DFT (r2SCAN) run on Fe3 Pt2 [I4/mmm], neutral V_Fe finished: change of the net moment by a vacancy = -3.25 μB
DFT (r2SCAN) run on Ba4 N4 Zr1 [P-1] finished: energy of the cheapest swap of two unlike atoms = 1.68 eV